the zinc beryllium telluride ZnBeTe2 [R3m] was studied in HSE06+D3, where its magnetic moment per atom equals 0.00 Bohr magnetons per atom.

the erbium vanadium oxide ErVO4 [I41/a] was studied in derived from HSE06, and from the study of doping limits (r2SCAN, against HSE06's band edges), where its width of the Fermi-level window between the doping limits equals 3.35 eV.

LaCoGe [P213] was studied in DFT-r2SCAN, where its E_f equals -0.53 eV per atom.

Within r2SCAN+rVV10, the lithium indium telluride Li3InTe3 [Cmc21] is found to have a hydrogenic acceptor ionization energy EA of 130.33 meV, an effective acceptor Bohr radius aA of 5.2 Å and an effective static dielectric constant seen by a point charge of 10.3.

Within DFT-r2SCAN, interstitial H (H_i) in rock-salt ZrN [Fm-3m] is found to have a H binding energy (one added atom) of -1.43 eV, a change in cell volume induced by one extra hydrogen atom of 2.9 Å^3 and a total magnetic moment of the cell with one extra H atom relative to the pristine cell of 0.00 μB.

Within r2SCAN+rVV10, Ba2ThTe4 [I-42d] is found to have a cell volume per atom of 35.5 A^3/atom.

Within DFT-r2SCAN, the calcium yttrium nickel silicide Ca4YNi8Si2 [I41/a] is found to have a cell volume per atom of 15.4 A^3/atom.

Zr5Si2SbO [Cmcm] was studied in DFT-r2SCAN, where its weighted surface energy γ̄ (Wulff shape) equals 1.55 J m-2, its relative area of the most exposed facet family in the Wulff construction equals 26 %, its ECS flatness equals 1.12, its elongation ratio of the Wulff shape equals 1.03, its particle sphericity from the Wulff construction equals 0.95 and its formation energy ΔEf for a 5 nm crystallite equals -1.115 eV per atom.